Calculated properties

With RPBE, we obtain for a Pb monomer on Cu(111) (remark: the same calculation in r2SCAN+rVV10 missed its lab check on metal adatoms) an energy change on adsorbing an isolated atom on the surface (negative if bound) of -2.669 eV. With RPBE, we obtain for one adsorbed Ni atom on a (0001)-oriented Co substrate compressed by 1.5% along both in-plane directions (remark: the same calculation in r2SCAN+rVV10 missed its lab check on metal adatoms) an energy change on adsorbing an isolated atom on the surface (negative if bound) of -3.255 eV. With rev-vdW-DF2, we obtain for one In atom adsorbed on θ-TaN(0001) with NH occupying every site of the next N layer (remark: the same calculation in r2SCAN+rVV10 missed its lab check on metal adatoms; an idealized termination) an energy change on adsorbing an isolated atom on the surface (negative if bound) of -1.882 eV. With r2SCAN+rVV10, we obtain for Sn_1/α-Al2O3(0001) (adatom on the bare support) (remark: this method missed its lab check on metal adatoms) an energy change on adsorbing an isolated atom on the surface (negative if bound) of -1.919 eV. Calculations on a single Hf adatom on bare CoSi2(111), ending in a Si-Co-Si trilayer with r2SCAN+rVV10 (remark: this method missed its lab check on metal adatoms) yield an energy change on adsorbing an isolated atom on the surface (negative if bound) of -7.940 eV. Calculations on an isolated Ir adatom on single-layer MoS2 with HSE06+D3(BJ)//r2SCAN+rVV10 (remark: the same calculation in r2SCAN+rVV10 missed its lab check on metal adatoms) yield an energy change on adsorbing an isolated atom on the surface (negative if bound) of -3.084 eV. Calculations on a lone P ad-atom directly on AlN(10-10), with no layer in between with rev-vdW-DF2 (remark: not checked against measurements) yield an energy change on adsorbing an isolated atom on the surface (negative if bound) of -2.926 eV. With GGA-PBEsol, we obtain for an In monomer on Mo(211) (remark: the same calculation in r2SCAN+rVV10 missed its lab check on metal adatoms) an energy change on adsorbing an isolated atom on the surface (negative if bound) of -3.945 eV. Calculations on a Zr monomer on Re(0001) with GGA-PBEsol (remark: the same calculation in r2SCAN+rVV10 missed its lab check on metal adatoms) yield an energy change on adsorbing an isolated atom on the surface (negative if bound) of -7.145 eV. With GGA-PBEsol, we obtain for a Hf monomer on Pt(100) (remark: the same calculation in r2SCAN+rVV10 missed its lab check on metal adatoms) an energy change on adsorbing an isolated atom on the surface (negative if bound) of -9.908 eV. With r2SCAN+rVV10, we obtain for a single Si adatom on bare InAs(110) (remark: not checked against measurements; a lower site may have been missed; the adatom is metastable, as it's lower once it enters or rearranges the surface) an energy change on adsorbing an isolated atom on the surface (negative if bound) of -2.814 eV. With rev-vdW-DF2, we obtain for a single Ta adatom on bare NiSi(010), in the setting Pnma, whose b is the shortest axis (remark: the same calculation in r2SCAN+rVV10 missed its lab check on metal adatoms; the adatom is only metastable, as it can enter the surface; the adatom is metastable, as it's lower once it enters or rearranges the surface; the thin slab distorts; the surface is metastable, as it has a lower form) an energy change on adsorbing an isolated atom on the surface (negative if bound) of -7.551 eV. Calculations on a single Ru adatom on the Ta_0.75Mg_0.25 top layer of Ta(110) with r2SCAN+rVV10 (remark: this method missed its lab check on metal adatoms; the adatom is metastable, as it's lower once it enters or rearranges the surface; the added element's arrangement is assumed) yield an energy change on adsorbing an isolated atom on the surface (negative if bound) of -6.945 eV. With RPBE, we obtain for a F monomer on Mg(0001) (remark: not checked against measurements) an energy change on adsorbing an isolated atom on the surface (negative if bound) of -5.571 eV. Calculations on an Al monomer on Ag(100) with r2SCAN+rVV10 (remark: this method missed its lab check on metal adatoms) yield an energy change on adsorbing an isolated atom on the surface (negative if bound) of -3.263 eV. Calculations on a lone Cr ad-atom directly on GaN(10-10), with no layer in between with r2SCAN+rVV10 (remark: this method missed its lab check on metal adatoms; a lower site may have been missed; the adatom is metastable, as it's lower once it enters or rearranges the surface) yield an energy change on adsorbing an isolated atom on the surface (negative if bound) of -2.215 eV. Calculations on a Zn monomer on Rh(100) with GGA-PBEsol (remark: the same calculation in r2SCAN+rVV10 missed its lab check on metal adatoms) yield an energy change on adsorbing an isolated atom on the surface (negative if bound) of -2.574 eV. With GGA-PBEsol, we obtain for a lone Cl ad-atom directly on InP(110), with no layer in between (remark: not checked against measurements) an energy change on adsorbing an isolated atom on the surface (negative if bound) of -2.490 eV. Calculations on a single Si atom adsorbed on monolayer 1T-ZrS2 with rev-vdW-DF2 (remark: not checked against measurements) yield an energy change on adsorbing an isolated atom on the surface (negative if bound) of -3.191 eV. Calculations on an isolated Hf adatom on single-layer MoSe2 with HSE06+D3(BJ)//r2SCAN+rVV10 (remark: the same calculation in r2SCAN+rVV10 missed its lab check on metal adatoms; the adatom is metastable, as it's lower once it enters or rearranges the surface; functionals disagree on its spin) yield an energy change on adsorbing an isolated atom on the surface (negative if bound) of -2.297 eV. Calculations on a single Mn adatom on Nb(100) with r2SCAN+rVV10 (remark: this method missed its lab check on metal adatoms; functionals disagree on its spin) yield an energy change on adsorbing an isolated atom on the surface (negative if bound) of -3.355 eV. Calculations on a single Ge adatom on Pd(100) with r2SCAN+rVV10 (remark: not checked against measurements; the slab's magnetism may be an artefact) yield an energy change on adsorbing an isolated atom on the surface (negative if bound) of -6.180 eV. Calculations on Sn/TiN(111) (Ti-terminated, clean), single adatom with rev-vdW-DF2 (remark: the same calculation in r2SCAN+rVV10 missed its lab check on metal adatoms; the program warned about an electronic state) yield an energy change on adsorbing an isolated atom on the surface (negative if bound) of -4.423 eV. With rev-vdW-DF2, we obtain for a single Au adatom on bare rutile TiO2(110) (remark: the same calculation in r2SCAN+rVV10 missed its lab check on metal adatoms; depends on the slab's thickness) an energy change on adsorbing an isolated atom on the surface (negative if bound) of -0.759 eV. With r2SCAN+rVV10, we obtain for an isolated Co adatom on clean wurtzite ZnO(10-10) (remark: this method missed its lab check on metal adatoms; functionals disagree on its spin) an energy change on adsorbing an isolated atom on the surface (negative if bound) of -2.478 eV. With r2SCAN+rVV10, we obtain for a single W adatom on monolayer h-BN under 3% of biaxial tension (remark: this method missed its lab check on metal adatoms; functionals disagree on its spin) an energy change on adsorbing an isolated atom on the surface (negative if bound) of -0.393 eV. With r2SCAN+rVV10, we obtain for a single W adatom on bare TaC(100) (remark: this method missed its lab check on metal adatoms) an energy change on adsorbing an isolated atom on the surface (negative if bound) of -4.235 eV. Calculations on a lone Ga ad-atom directly on GaAs(110), with no layer in between with GGA-PBEsol (remark: the same calculation in r2SCAN+rVV10 missed its lab check on metal adatoms) yield an energy change on adsorbing an isolated atom on the surface (negative if bound) of -2.188 eV. Calculations on a Re monomer on Au(100) with r2SCAN+rVV10 (remark: this method missed its lab check on metal adatoms; the adatom is metastable, as it's lower once it enters or rearranges the surface) yield an energy change on adsorbing an isolated atom on the surface (negative if bound) of -3.913 eV. With GGA-PBEsol, we obtain for a Zr monomer on W(100) (remark: the same calculation in r2SCAN+rVV10 missed its lab check on metal adatoms) an energy change on adsorbing an isolated atom on the surface (negative if bound) of -7.672 eV. With HSE06+D3(BJ)//r2SCAN+rVV10, we obtain for a single H adatom on monolayer 1T-PtSe2 (remark: not checked against measurements) an energy change on adsorbing an isolated atom on the surface (negative if bound) of -1.290 eV. Calculations on a lone Si ad-atom directly on RuAl(110), with no layer in between with rev-vdW-DF2 (remark: not checked against measurements) yield an energy change on adsorbing an isolated atom on the surface (negative if bound) of -5.683 eV.